Computed values

Formula  System  Method  Remark  Result
F occupying the oxygen site in underdense a-InGaZnO<sub>4</sub> (ρ = 5.24 g cm⁻³)  charge -1, as a fluoride ion, with two electrons trapped near it, with F bonded to Ga at 1.88 Å, In at 2.37 Å  r²SCAN  a learned potential made the glass; in a larger cell the conduction band may take its electrons; the ion has left its site, so it's more like an interstitial near a neutral vacancy  wavenumber of the highest harmonic normal mode of the defect in a frozen host 442 cm^-1; Bader charge q<sub>Bader</sub> of that F -0.81 e
fluorine substituting for oxygen in amorphous indium gallium zinc oxide (In:Ga:Zn = 3:1:1)  charge +1, as a fluoride ion, with F bonded to In at 2.18 Å, In at 2.26 Å, Zn at 2.36 Å, In at 2.63 Å  r²SCAN  a learned potential made the glass  wavenumber of the highest harmonic normal mode of the defect in a frozen host 357 cm^-1; Bader charge q<sub>Bader</sub> of that F -0.80 e
F interstitial in amorphous In-Ga-Zn-O (In:Ga:Zn = 1:4:1)  charge -1, as a fluoride ion, with F bonded to Ga at 1.99 Å, Zn at 2.08 Å, Ga at 2.29 Å  r²SCAN  a learned potential made the glass  wavenumber of the highest harmonic normal mode of the defect in a frozen host 372 cm^-1; Bader charge q<sub>Bader</sub> of that F -0.81 e
Cl interstitial in amorphous In-Ga-Zn-O (In:Ga:Zn = 4:2:3)  charge -1, as a chloride ion, with Cl bonded to Zn at 2.56 Å, In at 2.60 Å, Zn at 2.82 Å, In at 2.98 Å  r²SCAN  a learned potential made the glass  wavenumber of the highest harmonic normal mode of the defect in a frozen host 221 cm^-1; Bader charge q<sub>Bader</sub> of that Cl -0.69 e
F_O in amorphous Ga-Zn oxide (Ga:Zn = 2:1)  charge -1, as a fluoride ion, with two electrons trapped near it, with F bonded to Ga at 1.80 Å, Ga at 2.17 Å  r²SCAN  a learned potential made the glass  wavenumber of the highest harmonic normal mode of the defect in a frozen host 523 cm^-1; Bader charge q<sub>Bader</sub> of that F -0.78 e
F interstitial in amorphous In-Ga-Zn-O (In:Ga:Zn = 1:3:6)  -1 charge state, F as fluoride coordinated to three Zn atoms at 2.06, 2.09 and 2.23 Å  r²SCAN  a learned potential made the glass  wavenumber of the highest harmonic normal mode of the defect in a frozen host 359 cm^-1; Bader charge q<sub>Bader</sub> of that F -0.81 e